formula; case; theory; remark; log10 uptake rate on W(110) minus log10 uptake rate on AlN at 150 °C; log10 uptake rate on W(110) minus log10 uptake rate on AlN at 250 °C; log10 uptake rate on W(110) minus log10 uptake rate on AlN at 350 °C
bare W(110) vs. AlN(0001) with θ(NH2) = 0.75 and θ(NH3) = 0.25 per top Al atom; "initial uptake of tetrakis(dimethylamido)hafnium after the inhibitor bis(dimethylamino)dimethylsilane (100 Pa; a layer with a one-molecule gap in each cell wherever it stays), under 10 Pa of precursor"; transition-state theory on r²SCAN+rVV10 (no better than guessing on published processes); "this method missed its lab check on sticking probabilities; first steps on ideal surfaces, not a film's selectivity; this approach missed its lab check on selectivity; uptake on W(110) may be too high"; 8.2; 8.2; 8.2